Crystal; System; Theory; Volume per cation site [Å³]
tetragonal P42/nmc Hf0.5Zr0.5O2 co-doped with La on 3.12% of cation sites and F on 1.56% of anion sites; stress-free, one quasi-random Zr16Hf15LaO63F cell; r²SCAN+rVV10; 33.73